## MgPd2PtO6 [Cmmm, no. 65]
HSE06 + SOC results
intrinsic electron or hole concentration at 300 K: 2.8e+16 per cm³
intrinsic electron or hole concentration at 600 K: 4.5e+18 per cm³
intrinsic electron or hole concentration at 900 K: 3.6e+19 per cm³

## half-Heusler ErNiSb [F-43m]
DFT-HSE06 results
intrinsic electron or hole concentration at 300 K: 1e+16 per cm³
intrinsic electron or hole concentration at 600 K: 1.6e+18 per cm³
intrinsic electron or hole concentration at 900 K: 1.1e+19 per cm³